First-principles data

1. Ga₂AlCu₃Te₆ in P31m: PBEsol+D3(BJ) heat of formation -0.10 eV per atom
2. TiHfGe in P-62m: r2SCAN heat of formation -0.76 eV per atom